First-principles data

Formula; Space group; Case; Functional; Remark; Calculated energy band gap [eV]
NiCu2Zn3; P4/mmm; -; LDA; -; 0.0
ZrRuAl; Cmcm; (100) surface, 6.1 Å film; HSE06; -; 0.0
InAl3Te2S2; Cm; -; GW (G0W0@r²SCAN); -; 0.7
AgTeSe4; P2/c; (110) face, 4.0 Å film; r²SCAN; -; 0.0
Sr2CaP4; Fdd2; -; PBEsol; -; 0.8
LaThPt4Si4; Cmmm; -; HSE06; -; 0.0
Ti3Rh2Pd; P4/mmm; (110) surface, 4.1 Å film; HSE06; -; 0.0
Ti3W4; -; (0001) film, about 13 Å thick ({111} on the underlying cubic axes); r²SCAN; -; 0.0
Y4PtCu3; Pmm2; -; PBEsol; -; 0.0
Mg4MnPd5; P4/mmm; -; PBEsol+DMFT; not the ground state; 0.0
Ti2TaNbN4; I4/mmm; (100) surface, 10.8 Å film; HSEsol; -; 0.0
LaCu2F6; C2/m; -; HSE06; -; 0.0
MgLaAu4Zn2; R-3m; (10-10) face, 3.9 Å film; r²SCAN; -; 0.0
In6N5As; P31m; -; MGGAC; -; 0.1
PH4I; P4/nmm; sheet, 3 layers; rVV10; -; 2.9
ordered Al0.5Ga0.5N; P3m1; -; WC; -; 2.8